Within r2SCAN+rVV10, Tl2Sr3I8 (thallium strontium iodide) (C2/m) is found to have a nearest neighbours (Sr–I) of 3.22 Å and a nearest neighbours (Tl–I) of 3.45 Å. Within r²SCAN, Hf2PdGa intermetallic (Amm2) is found to have a nearest neighbours (Pd–Ga) of 2.65 Å and a nearest neighbours (Hf–Ga) of 2.80 Å. SrYCuS3 (strontium yttrium copper sulfide) (Cmcm) was studied in r²SCAN, where its nearest neighbours (Cu–S) equals 2.32 Å, its nearest neighbours (Y–S) equals 2.74 Å and its nearest neighbours (Sr–S) equals 2.99 Å. Within r²SCAN, Ta2Al5Ge5 (tantalum aluminum germanide) (Cmcm) is found to have a nearest neighbours (Al–Ge) of 2.54 Å and a nearest neighbours (Ta–Ge) of 2.69 Å. Within r²SCAN, CaScHfPt2 intermetallic (I-4m2) is found to have a nearest neighbours (Pt–Pt) of 2.62 Å, a nearest neighbours (Hf–Pt) of 2.68 Å, a nearest neighbours (Sc–Pt) of 2.68 Å and a nearest neighbours (Ca–Pt) of 3.45 Å. Within r²SCAN, Y5Rh4Pt (P4/mmm) is found to have a nearest neighbours (Y–Rh) of 2.96 Å and a nearest neighbours (Y–Pt) of 2.99 Å. Ba4Bi3ZnO12 (barium bismuth zinc oxide) (Im-3m) was studied in r²SCAN, where its nearest neighbours (Bi–O) equals 2.10 Å, its nearest neighbours (Zn–O) equals 2.14 Å and its nearest neighbours (Ba–O) equals 3.00 Å. ZrCr6Ge6 (zirconium chromium germanide) (Amm2) was studied in r²SCAN, where its nearest neighbours (Cr–Cr) equals 2.50 Å, its nearest neighbours (Cr–Ge) equals 2.54 Å, its nearest neighbours (Ge–Ge) equals 2.62 Å and its nearest neighbours (Zr–Ge) equals 2.83 Å.